r2SCAN meta-GGA run on Ti4Mn3Fe3Ni2 intermetallic (P-6m2, no. 187) finished: volume per atom = 13.7 Å3/atom
r2SCAN meta-GGA run on InAlO3 (indium aluminum oxide) (Pnma, no. 62) finished: volume per atom = 9.8 Å3/atom
r2SCAN meta-GGA run on Ca4Ni3O10 (P21/c) finished: volume per atom = 11.1 Å3/atom
r2SCAN meta-GGA run on SrAu2SnSe4 (strontium gold tin selenide) (C222_1, no. 20) finished: volume per atom = 27.6 Å3/atom
r²SCAN+U run on K2Ni2O3 (I213) finished: volume per atom = 19.4 Å3/atom
r2SCAN meta-GGA run on SrZn2As2 (strontium zinc arsenide) (P-3m1, no. 164) finished: volume per atom = 22.4 Å3/atom
r2SCAN meta-GGA run on Hf2ZrPbB5 (hafnium zirconium lead boride) (Cmcm, no. 63) finished: volume per atom = 12.9 Å3/atom
r²SCAN+rVV10 run on ScAsO3 (R-3) finished: volume per atom = 14.4 Å3/atom